Q: What does r2SCAN meta-GGA give for CuAl2O4 (No. 141)?
A: The highest magnetic moment on any atom is 0.69 μ_B, the μ0M is 0.00 T and the energy change from FM to the most stable non-FM ordering is -4 meV per magnetic atom.

Task: estimate the r²SCAN+U result for GaMo2O6 (No. 7).
Answer: ρ_calc 6.05 g/cm3